DFT results

With B2GP-PLYP-D3(BJ)//ωB97X-D3(BJ), we obtain for the gas-phase dissociative electron attachment e⁻ + Rh(MeCp)(C2H4)2 → Rh(C2H4)2 + MeCp⁻ (remark: not checked against measurements) a thermochemical threshold energy at 0 K of 2.18 eV.
Calculations on the gas-phase dissociative electron attachment e⁻ + AlCp → Al + Cp⁻ with r2SCAN-D4//ωB97X-D3(BJ) (remark: not checked against measurements) yield a thermochemical threshold energy at 0 K of 2.21 eV.
Calculations on the gas-phase EI fragmentation pathway LaHCl$_2$ + e⁻ → LaHCl + Cl⁺ + 2e⁻ with r2SCAN-D4//ωB97X-D3(BJ) (remark: not checked against measurements) yield a thermochemical threshold energy at 0 K of 18.31 eV.
Calculations on the gas-phase dissociative electron attachment e⁻ + AsH2(OMe) → AsH(OMe) + H⁻ with B2GP-PLYP-D3(BJ)//ωB97X-D3(BJ) (remark: not checked against measurements) yield a thermochemical threshold energy at 0 K of 2.37 eV.